Compound & System & Method & Remark & E$_{seg}$ relative to a substitutional site in bulk Mo (negative if bound) [eV] \\
\hline
Sc at the Σ13 (510)[001] symmetric tilt grain boundary in bcc Mo & substituting on the most compressed Mo site, one solute atom per 0.76 nm² & r²SCAN & this method missed its lab check & 0.38 \\